PBE gives gold replacing calcium in tetragonal CaMgF4 (#109) (1 in 4) a substitutional energy of 9.58 eV.